First-principles data

tetragonal MgF₂(101) grown on tetragonal MoO₂(100) was studied in r²SCAN+rVV10 (remark: an idealized interface; this method failed its lab check), where its inverse interfacial capacitance density at fixed ionic positions equals 2.5 m²/F and its interface contribution to EOT (frozen ions) equals 0.9 Å.
Within r²SCAN+rVV10, orthorhombic ScAlN₂(010) grown on orthorhombic NiSi(001) (remark: carriers leaked into the film; an idealized interface; this method failed its lab check) is found to have an inverse interfacial capacitance density at fixed ionic positions of -0.2 m²/F and an interface contribution to EOT (frozen ions) of -0.1 Å.
cubic BN(110) grown on fluorite-type NiSi₂(110) was studied in r²SCAN+rVV10 (remark: an idealized interface; this method failed its lab check), where its inverse interfacial capacitance density at fixed ionic positions equals -1.5 m²/F and its interface contribution to EOT (frozen ions) equals -0.5 Å.
Within r²SCAN+rVV10, I-42d SiO2(100) on monolayer MoSe2 (remark: an idealized interface; this method failed its lab check) is found to have an inverse interfacial capacitance density at fixed ionic positions of 1.7 m²/F and an interface contribution to EOT (frozen ions) of 0.6 Å.
rhombohedral AlF₃(011̄2) grown on cubic TiC(100) was studied in r²SCAN+rVV10 (remark: an idealized interface; this method failed its lab check), where its inverse interfacial capacitance density at fixed ionic positions equals 5.0 m²/F and its interface contribution to EOT (frozen ions) equals 1.7 Å.
P21 HfZrO4(001) on Im-3m Ta(100) was studied in r²SCAN+rVV10 (remark: an idealized interface; this method failed its lab check), where its inverse interfacial capacitance density at fixed ionic positions equals -2.0 m²/F and its interface contribution to EOT (frozen ions) equals -0.7 Å.
Within r²SCAN+rVV10, Pmc21 ScAlN2(110) on Pm-3m FeCo(110) (remark: an idealized interface; this method failed its lab check) is found to have an inverse interfacial capacitance density at fixed ionic positions of -1.1 m²/F and an interface contribution to EOT (frozen ions) of -0.4 Å.
orthorhombic CaZrO₃(010) grown on fcc Pd(100) was studied in r²SCAN+rVV10 (remark: an idealized interface; this method failed its lab check), where its inverse interfacial capacitance density at fixed ionic positions equals -1.9 m²/F and its interface contribution to EOT (frozen ions) equals -0.7 Å.
Within r²SCAN+rVV10, orthorhombic SrZrO₃(010) grown on cubic Fe(100) (remark: an idealized interface; this method failed its lab check) is found to have an inverse interfacial capacitance density at fixed ionic positions of -3.0 m²/F and an interface contribution to EOT (frozen ions) of -1.0 Å.
Within r²SCAN+rVV10, R-3c Al2O3(0001) on monolayer WS2 (remark: an idealized interface; this method failed its lab check) is found to have an inverse interfacial capacitance density at fixed ionic positions of 4.5 m²/F and an interface contribution to EOT (frozen ions) of 1.6 Å.
Within r²SCAN+rVV10, cubic BaZrO₃(100) grown on rutile RuO₂(100) (remark: an idealized interface; this method failed its lab check) is found to have an inverse interfacial capacitance density at fixed ionic positions of 1.3 m²/F and an interface contribution to EOT (frozen ions) of 0.4 Å.
cubic HfO₂(111) (distorted by relaxation) grown on fcc Pd(111) was studied in r²SCAN+rVV10 (remark: an idealized interface; this method failed its lab check), where its inverse interfacial capacitance density at fixed ionic positions equals 0.2 m²/F and its interface contribution to EOT (frozen ions) equals 0.1 Å.
Within r²SCAN+rVV10, Fm-3m HfO2(110), distorted by relaxation, on P4/mmm TiAl(101), which rearranged (remark: an idealized interface; this method failed its lab check) is found to have an inverse interfacial capacitance density at fixed ionic positions of -0.3 m²/F and an interface contribution to EOT (frozen ions) of -0.1 Å.
Within r²SCAN+rVV10, trigonal Mg(OH)₂(0001) grown on cubic TiN(100) (remark: an idealized interface; this method failed its lab check) is found to have an inverse interfacial capacitance density at fixed ionic positions of 3.0 m²/F and an interface contribution to EOT (frozen ions) of 1.0 Å.
Within r²SCAN+rVV10, cubic CaF₂(111) grown on graphene (remark: an idealized interface; this method failed its lab check) is found to have an inverse interfacial capacitance density at fixed ionic positions of 11.2 m²/F and an interface contribution to EOT (frozen ions) of 3.9 Å.
monoclinic ScAl₃N₄(010) grown on 1L MoSe₂ was studied in r²SCAN+rVV10 (remark: an idealized interface; this method failed its lab check), where its inverse interfacial capacitance density at fixed ionic positions equals 4.0 m²/F and its interface contribution to EOT (frozen ions) equals 1.4 Å.
Within r²SCAN+rVV10, R-3c AlF3(10-14) on Pm-3m FeCo(110) (remark: an idealized interface; this method failed its lab check) is found to have an inverse interfacial capacitance density at fixed ionic positions of -1.0 m²/F and an interface contribution to EOT (frozen ions) of -0.3 Å.
Within r²SCAN+rVV10, tetragonal LaOBr(001) grown on α-Ta(110) (remark: an idealized interface; this method failed its lab check) is found to have an inverse interfacial capacitance density at fixed ionic positions of -3.2 m²/F and an interface contribution to EOT (frozen ions) of -1.1 Å.
Within r²SCAN+rVV10, ferroelectric orthorhombic HfO₂(100) grown on α-W(100) (remark: an idealized interface; this method failed its lab check) is found to have an inverse interfacial capacitance density at fixed ionic positions of -1.3 m²/F and an interface contribution to EOT (frozen ions) of -0.4 Å.
Within r²SCAN+rVV10, cubic C(100) grown on cubic VN(100) (remark: carriers leaked into the film; an idealized interface; this method failed its lab check) is found to have an inverse interfacial capacitance density at fixed ionic positions of -1.1 m²/F and an interface contribution to EOT (frozen ions) of -0.4 Å.
Pnma SrZrO3(010) on Fm-3m Ir(100) was studied in r²SCAN+rVV10 (remark: an idealized interface; this method failed its lab check), where its inverse interfacial capacitance density at fixed ionic positions equals -1.7 m²/F and its interface contribution to EOT (frozen ions) equals -0.6 Å.
cubic HfO₂(111) grown on 1L HfS₂ was studied in r²SCAN+rVV10 (remark: an idealized interface; this method failed its lab check), where its inverse interfacial capacitance density at fixed ionic positions equals 6.8 m²/F and its interface contribution to EOT (frozen ions) equals 2.3 Å.
tetragonal ZrO₂(101) grown on graphene was studied in r²SCAN+rVV10 (remark: an idealized interface; this method failed its lab check), where its inverse interfacial capacitance density at fixed ionic positions equals 11.9 m²/F and its interface contribution to EOT (frozen ions) equals 4.1 Å.
Within r²SCAN+rVV10, cubic ZnGa₂O₄(100) grown on hexagonal WN(101̄2) (remark: carriers leaked into the film; an idealized interface; this method failed its lab check) is found to have an inverse interfacial capacitance density at fixed ionic positions of 0.4 m²/F and an interface contribution to EOT (frozen ions) of 0.1 Å.
Within r²SCAN+rVV10, orthorhombic YF₃(010) grown on tetragonal WSi₂(101) (remark: an idealized interface; this method failed its lab check) is found to have an inverse interfacial capacitance density at fixed ionic positions of 8.0 m²/F and an interface contribution to EOT (frozen ions) of 2.8 Å.
P42/nmc HfO2(100), distorted by relaxation, on P42/mnm IrO2(100) was studied in r²SCAN+rVV10 (remark: an idealized interface; this method failed its lab check), where its inverse interfacial capacitance density at fixed ionic positions equals 2.3 m²/F and its interface contribution to EOT (frozen ions) equals 0.8 Å.
rock-salt MgO(100) grown on cubic RuAl(100) was studied in r²SCAN+rVV10 (remark: an idealized interface; this method failed its lab check), where its inverse interfacial capacitance density at fixed ionic positions equals -0.6 m²/F and its interface contribution to EOT (frozen ions) equals -0.2 Å.
C-type Lu₂O₃(110) grown on cubic NiAl(110) was studied in r²SCAN+rVV10 (remark: an idealized interface; this method failed its lab check), where its inverse interfacial capacitance density at fixed ionic positions equals 0.5 m²/F and its interface contribution to EOT (frozen ions) equals 0.2 Å.
Within r²SCAN+rVV10, P21/c La2Si2O7(001) on P42/mnm RuO2(101) (remark: an idealized interface; this method failed its lab check) is found to have an inverse interfacial capacitance density at fixed ionic positions of 6.3 m²/F and an interface contribution to EOT (frozen ions) of 2.2 Å.
Within r²SCAN+rVV10, P63/mmc BN(0001) on Fm-3m TiN(100) (remark: an idealized interface; this method failed its lab check) is found to have an inverse interfacial capacitance density at fixed ionic positions of 0.9 m²/F and an interface contribution to EOT (frozen ions) of 0.3 Å.
C2/c Ta2O5(100) on P-6m2 WN(0001) was studied in r²SCAN+rVV10 (remark: an idealized interface; this method failed its lab check), where its inverse interfacial capacitance density at fixed ionic positions equals -1.5 m²/F and its interface contribution to EOT (frozen ions) equals -0.5 Å.
P41212 SiO2(001) on Pm-3m RuAl(110) was studied in r²SCAN+rVV10 (remark: an idealized interface; this method failed its lab check), where its inverse interfacial capacitance density at fixed ionic positions equals -0.3 m²/F and its interface contribution to EOT (frozen ions) equals -0.1 Å.